{"compound": "PdSeS", "space_group": "Pca21", "system": "(010) surface, 17.1 Å film", "method": "HSEsol", "electron affinity (EA) [eV]": 5.3}
{"compound": "YAlO3", "space_group": "Pnma", "system": "(100)-oriented surface, film 10.7 angstroms in thickness", "method": "PW91", "electron affinity (EA) [eV]": 2.6}
{"compound": "ordered Mg0.5Hg0.5S", "space_group": "R3m", "system": "(11-20)-oriented surface, film 6.2 angstroms in thickness", "method": "HSE06@PBE", "electron affinity (EA) [eV]": 3.9}
{"compound": "wurtzite CdSe", "system": "(10-10)-oriented surface, film 18.7 angstroms in thickness", "method": "PBE+D4", "electron affinity (EA) [eV]": 4.7, "experiment": "CdSe (hexagonal, P63mc): electron affinity = 4.95 eV"}
{"compound": "alpha-cristobalite SiO2", "space_group": "P41212", "system": "(001) surface, 10.6 Å film", "method": "DFT-PBE", "electron affinity (EA) [eV]": 4.5, "experiment": "SiO2 (amorphous): electron affinity = 0.9 eV (298 K)"}
{"compound": "rutile SnO2", "space_group": "P42/mnm", "system": "(100) surface, 9.5 Å film", "method": "HSE06@PBE", "electron affinity (EA) [eV]": 6.3, "experiment": "SnO2 (P42/mnm): electron affinity = 4.8 eV"}
{"compound": "anti-CdCl2-type Cs2O", "space_group": "R-3m", "system": "(11-20)-oriented surface, film 8.2 angstroms in thickness", "method": "optB88-vdW", "electron affinity (EA) [eV]": 1.7, "experiment": "Cs2O (R-3m): electron affinity = 0.6 eV (n-type)"}
{"compound": "Hf2SnS6", "system": "neutral Sn antisite on the S site (next to 2 Hf and 1 Sn) in a sheet, 27-atom supercell", "method": "LAK", "remark": "doubtful: the k-points may have missed a band edge, or a crossing of bands", "electron affinity (EA) [eV]": 5.3}
{"compound": "Si3CGe2", "space_group": "I-4m2", "system": "(100)-oriented surface, film 3.6 angstroms in thickness", "method": "DFT (LDA)", "electron affinity (EA) [eV]": 4.3}
{"compound": "wurtzite GaP", "system": "(11-20)-oriented surface, film 11.5 angstroms in thickness", "method": "HSE06@PBE", "electron affinity (EA) [eV]": 3.6, "experiment": "GaP (F-43m): electron affinity = 4 eV (300 K)"}
{"compound": "TiO2", "space_group": "P6_222", "system": "(10-11)-oriented surface, film 7.8 angstroms in thickness", "method": "HSEsol", "electron affinity (EA) [eV]": 4.0, "experiment": "TiO2 (phase not stated): electron affinity = 3.9 eV"}
{"compound": "ZnGeN2", "space_group": "P2_1/c", "system": "(010)-oriented surface, film 9.6 angstroms in thickness", "method": "DFT-PBEsol", "electron affinity (EA) [eV]": 4.3}